RbInF4·2H2O (space group C2/c) was studied in r²SCAN, where its 46 component of the elastic stiffness tensor in Voigt notation equals 0.9 GPa. Within r²SCAN+rVV10 shifted to the HSE06 gap, Ba2Zr6PCl17 (space group I4/m, No. 87) is found to have a long-wavelength refractive index of 2.76, an electronic contribution to the dielectric constant of 7.61, an index of refraction at 589 nm of 2.54, an optical birefringence (λ → ∞) of 0.082, a double refraction for 589 nm light of 0.027 and a direct absorption edge (α = 1 μm⁻¹) of 0.88 eV. La4PdGe2 (space group I-42d, No. 122) was studied in r²SCAN, where its plasma frequency ω_p equals 1.26 eV, its root-mean-square Fermi velocity equals 1.44 ×10⁵ m/s, its bulk resistivity × electron mean free path equals 48.5 ×10⁻¹⁶ Ω m², its lowest Drude plasma frequency equals 1.14 eV, its max. plasma freq. equals 1.32 eV and its ρ × λ (best axis) equals 44.1 ×10⁻¹⁶ Ω m². Within r²SCAN, Zr6FeAl2 (space group P-62m, No. 189) is found to have an average Zr Bader charge of 0.83 e, an average Fe Bader charge of -2.03 e and an average Al Bader charge of -1.48 e. CmHO (space group F-43m, No. 216) was studied in r²SCAN, where its energy separation to the next valence band of the same spin equals 0.00 eV. Experimentally, CoS2 (Pa-3) has a density of 4.8213 g/cm³ (cattierite, X-ray density) and a bulk modulus of 118.3 GPa (cattierite, single crystal, linear P-V fit to 3.6 GPa, static compression). Within r²SCAN, CoS2 (space group Pa-3) is found to have a modulus of rigidity (G) of 65.8 GPa, an E-modulus of 166 GPa, a Poisson's ratio (μ) of 0.26, a crystallographic density D_x of 4.84 g/cc, a modulus of hydrostatic compression of 116 GPa and a universal anisotropic index of 0.21. HfPSe (space group Immm, No. 71) was studied in r²SCAN, where its modulus of rigidity (G) equals 79.8 GPa, its E-modulus equals 195 GPa, its Poisson's ratio (μ) equals 0.22, its crystallographic density D_x equals 8.45 g/cc, its modulus of hydrostatic compression equals 115 GPa and its universal anisotropic index equals 0.30. Co4NiRh2Pt2 (space group C2/m, No. 12) was studied in r²SCAN, where its shortest Co–Rh bond length equals 2.52 Å, its shortest Co–Pt bond length equals 2.54 Å and its shortest Ni–Pt bond length equals 2.55 Å. Within r²SCAN, La4FeSi (space group P-1, No. 2) is found to have a total magnetic moment per atom of 0.30 μB/atom. Within HSE, Ca3MoN3 (space group Cmcm, No. 63) is found to have a computed energy gap of 0.58 eV. Within HSE, K2AgCuCl6 (space group C2/m) is found to have a computed energy gap of 0.00 eV. Ba3Sr2Al5Sn (space group P-6m2) was studied in r²SCAN, where its DOS at E_F equals 0.41 per eV per atom.